Calculated properties

hydroxylated monoclinic HfO2(-111), with 2.3 terminal OH and 2.3 bridging OH per nm², band of the symmetric Hf-O stretch of OH bonded to two Hf (mixed with the symmetric Hf-O stretch of O bonded to two Hf; 3 modes per cell) at the reacting site before the step (O)2HfCl2* + H2O → (O)2HfCl(OH)* + HCl (earlier: HfCl4 binds at O-H and loses Cl as HCl, then the grafted group loses Cl as HCl to another O-H), 1.3 nm² cell
functional: PBEsol
remark: not checked against measurements; less sure, as it couples to atoms that were held; rough, from few k-points
in-plane IR intensity per cell (x + y): 160 km/mol

single Zr atom on free-standing monolayer 1H-MoSe2 with one Se of the top layer substituted by O
functional: rev-vdW-DF2 on r2SCAN+rVV10 geometries
remark: the same calculation in r2SCAN+rVV10 missed its lab check; a lower state that displaces an atom of the sheet isn't counted
binding energy at the most stable site, relative to the free atom (positive = bound): 4.45 eV
most favourable site energy, adatom on the perfect sheet taken as zero: -1.87 eV

cubic gallium arsenide, Ag at an interstitial site, charge +1, atom: As with 4 Ga at 2.46 to 2.54 Å and 1 Ag at 2.88 Å, 2.9 Å from the defect
functional: r2SCAN
ground-state q_Bader(As): -0.67 e
Bader charge difference Δq of As (defective minus pristine crystal): 0.00 e

amorphous Ta2O5 between TiN(001) electrodes with 5.2 more O per nm², Ti atom (bonded to 3 O at 1.82 to 2.17 Å and 2 N at 2.09 to 2.21 Å; bonded to the added O; 1.0 Å outside the electrode's outer plane) at interstitial O (1.8 Å into the amorphous Ta2O5 from the electrode's outer plane) in a stack
functional: PBEsol ΔSCF on r2SCAN geometries
remark: atoms' shifts narrowly missed their lab check; one small model of the interface; includes a wider rearrangement of the stack
ΔEB(Ti 2p) relative to the same atom in the defect-free system: 0.26 eV
initial-state contribution to the Ti 2p core-level shift relative to the same atom without the defect: 0.59 eV
final-state contribution to the Ti 2p core-level shift relative to the same atom without the defect: -0.33 eV

bulk solid ZrF4 (C2/c), etch reaction ZrF4(s) + 2 CH3COOH(g) → ZrF2(CH3COO)2(g) + 2 HF(g)
functional: rev-vdW-DF2//r2SCAN+rVV10
remark: only r2SCAN+rVV10 has a lab check's verdict
energy of the overall reaction per atom removed: 2.20 eV

self-trapped holes (a peroxide at charge +2) in amorphous InGaZnO4 (cooled at 3 K/ps), on atoms within a few Å of an O site at the top of the valence band, originally bonded to Ga at 1.86 Å, Zn at 2.01 Å, Ga at 2.08 Å, Zn at 2.16 Å
functional: HSE06
remark: a learned potential made the glass; not checked against measurements, and a related check on crystals missed; one site in one model
(+2/0) charge transition level below the CBM: 1.54 eV
(+2/0) charge transition level above the VBM: 1.02 eV

silicon-I, substitutional Pt atom adjacent to a substitutional Zn atom, charge -1, spin 1/2, about Cs symmetry, nucleus: Si with 4 Si at 2.35 to 2.36 Å, 5.9 Å from the atom with the most spin, mean of 2 alike
functional: PBEsol on HSE06 geometries
remark: sensitive to the k-mesh; the isotropic part lacks core polarization
Fermi-contact hyperfine coupling a for silicon-29: -19.9 MHz
²⁹Si anisotropic hyperfine parameter b (with A∥ = a + 2b): -1.56 MHz

MgZnO2 (Pmc2_1), Mo substituting for Mg, alloy with ordered site occupancies
functional: r2SCAN with HSE06 band edges
remark: an unsure finite-size correction; such peaks were too low in GaN
free-to-bound emission peak (radiative electron capture, initial q = +3): 1.59 eV

wurtzite zinc oxide (P6_3mc), Sn substituting for Zn adjacent to H at an interstitial site, N↑ − N↓ equivalent to 0 μB at q = +3 and 1 μB at q = +2, higher-lying local minimum at q = +3
functional: HISS
remark: one charge is never the lowest (negative U); the pair isn't bound at some charges; one vibration describes it poorly; such values missed their lab check
Huang-Rhys parameter for charge state +3, from the relaxed geometry of charge state +2: 47
effective phonon energy at charge +3, +3/+2 configuration coordinate: 49 meV
effective phonon energy at charge +2, +3/+2 configuration coordinate: 43 meV

C substituting for Si at the metastable form of the coincidence interface of Si-terminated NiSi2(111) with N-terminated TiN(111), areal solute density 1/0.88 nm⁻², commensurate 7:12 surface cells, θ = 10.9°, ε(TiN) = -2.8%, -2.8%
functional: PBEsol
remark: not checked against measurements; an idealized interface, with no sites tried inside the TiN; the clean interface may be only metastable; the solute relaxes over 1 Å off that site
segregation energy from its most stable form, off the lattice sites beside an empty Si site, in bulk NiSi2 (negative if bound) (most stable site): -1.97 eV

N2 interstitial in amorphous In-Zn oxide with a cation ratio of In:Zn = 1:5, average over sites adjacent to voids
functional: HISS
remark: a learned potential made the glass; not checked against measurements; a lower hop is often missed; one hop doesn't show how mobile it is
lowest activation barrier ΔE‡ for single-step N2 migration (charge 0): 1.59 eV

tantalum carbide (Fm-3m), Rh diffusing by the vacancy mechanism, on the Ta sublattice, in a pair with one Ta vacancy
functional: r2SCAN
remark: not checked against measurements
solute–vacancy binding energy (positive = attractive): 0.34 eV

CuLaP2S6 monolayer, CuInP2S6 structure type, uniform switching path, fixed lattice constants
functional: PBEsol
remark: not checked against measurements
polarization reversal barrier: 214.40 meV per 10-atom cell

gallium nitride (F-43m), [110] tensile deformation with full transverse and shear relaxation
functional: PBEsol
tensile Cauchy stress σ at a strain of 15%: 27.8 GPa
tensile Cauchy stress σ at a strain of 17.5%: 29.9 GPa
tensile Cauchy stress σ at a strain of 20%: 31.4 GPa
tensile Cauchy stress σ at a strain of 22.5%: 32.3 GPa
tensile Cauchy stress σ at a strain of 25%: 32.6 GPa
tensile Cauchy stress σ at a strain of 27.5%: 32.4 GPa

aqueous conversion of [Hf(C2H5O2)(OH)(H2O)6]²⁺ (dodecahedral, singlet, ligand bound by 1 alcohol O, protonated at alcohol O) to [Hf(C2H5O2)(OH)(H2O)5]²⁺ (pentagonal bipyramidal, singlet, ligand bound by 1 alcohol O, protonated at alcohol O), balanced by liquid water; ligand, in any protonation state: ethylene glycol
functional: ωB97M-V/SMD//B3LYP-D4 with 12 explicit outer waters and a learned potential's vibrations
remark: not checked against measurements; unsure by about 10 kJ/mol
standard-state Gibbs free energy change (25 °C): 13.0 kJ/mol

amorphous InGaZnO_x (In/Ga/Zn molar ratio 1/1/2), Zn atom (bonded to 4 O; 3.70 Å from the defect) at an O vacancy (charge 0; the missing O was bonded to 1 Ga and 3 Zn; nearest metals Ga at 1.4 Å, Zn at 1.7 Å, Zn at 1.7 Å, Zn at 2.3 Å and Zn at 3.3 Å)
functional: r2SCAN
remark: not checked against measurements; a learned potential made the glass; with the core hole its sign may differ
initial-state Zn 1s binding energy relative to the average for zinc in the defect-free film: -0.01 eV
initial-state contribution to the Zn 1s binding energy shift, referenced to the same atom with no defect present: -0.02 eV